{"formula": "Mg31TiO32", "sg": "Pm-3m", "xc": "r2SCAN0", "formation energy from the elements [eV atom⁻¹]": -3.00}
{"formula": "GaRu2O6", "sg": "P321", "xc": "r2SCAN meta-GGA", "formation energy from the elements [eV atom⁻¹]": -1.34}
{"formula": "BaMg4Si3", "sg": "P4/mmm", "xc": "r2SCAN meta-GGA", "formation energy from the elements [eV atom⁻¹]": -0.34}
{"formula": "LiVMoO6", "sg": "Cm", "xc": "HSE06 hybrid DFT", "formation energy from the elements [eV atom⁻¹]": -2.16}
{"formula": "Hf2TlC MAX phase", "case": "non-spin-polarized", "xc": "r2SCAN meta-GGA", "formation energy from the elements [eV atom⁻¹]": -0.72}
{"formula": "GdSn2", "sg": "Cmcm", "xc": "r2SCAN meta-GGA", "formation energy from the elements [eV atom⁻¹]": -0.61}
{"formula": "NaBaYF6", "sg": "P3", "xc": "r2SCAN meta-GGA", "formation energy from the elements [eV atom⁻¹]": -4.03}
{"formula": "monazite-type CaSO4", "lab value": "CaSO4 (anhydrite, Cmcm): formation enthalpy -342.4 kcal/mol, or -2.475 eV/atom (298 K)", "xc": "r2SCAN meta-GGA", "formation energy from the elements [eV atom⁻¹]": -2.38}